First-principles data

tetragonal YBiO2I2 (P4mm) by LDA -> calculated energy band gap 1.8 eV